GGA-PBEsol gives SmBCO (Ba2Cu3O7Sm) (-2% (001) biaxial strain) a longest distance from Sm to its first shell of neighbours of 2.396 Å and a strain normal to the (001) plane of 1.824 %.